Computed values

r2SCAN on HSE06 geometries predicts that an Y dopant on a Zr site complexed with H in an interstitial position in monoclinic zirconia (space group No. 14) (charge -1, spin 1/2, about C1 symmetry, nucleus: Zr with 7 O at 2.03 to 2.29 Å, 3.32 Å from the atom with the most spin) (remark: hardly checked against measurements for such a metal; this charge is never the stable one; the orbital term is left out, and may be large; the isotropic part lacks core polarization; in a test radical the isotropic part was over 25% off the all-electron value) has an axial ⁹¹Zr hyperfine coupling b (A∥ = a + 2b) of -1.34 MHz.

DFT-HSE06 gives a Ga dopant on a Hf site complexed with a N dopant on an O site in HZO (space group No. 7) (polar orthorhombic phase, Hf and Zr in alternate (001) planes, charge -1, spin 1/2, on the O site with 2 Hf and 1 Zr at a mean 2.11 Å, about C1 symmetry, nucleus: Zr with 6 O at 2.02 to 2.31 Å and 1 N at 2.25 Å, 2.25 Å from the atom with the most spin) (remark: this charge is never the stable one; the isotropic part lacks core polarization) an axial ⁹¹Zr hyperfine coupling b (A∥ = a + 2b) of -0.73 MHz.